{"compound": "In3Sc2N5", "space_group": "Imm2", "method": "DFT-r2SCAN", "min. optical phonon freq. at Γ (imag. as negative) [cm^-1]": 79.44, "⟨ε∞⟩": 6.609, "isotropically averaged refractive index n(λ → ∞)": 2.571}